With r²SCAN, we obtain for K3Mo2O7Br in P63/mmc a hole mass (in the ab plane) of 17 m_e.